crystal  symmetry  functional  bulk modulus B [GPa]
ZnCo  P6$_{3}$/mmc  PET-OMat-S (machine-learned potential)  138
ordered Cd$_{0.25}$Hg$_{0.5}$Zn$_{0.25}$S  Amm2  PBEsol  64
BaSeS  Cc  PET-MAD-S 1.6 (machine-learned potential)  34
ordered Ga$_{1.5}$Al$_{0.5}$BP$_{3}$  Cm  PET-OMAD-S (machine-learned potential)  99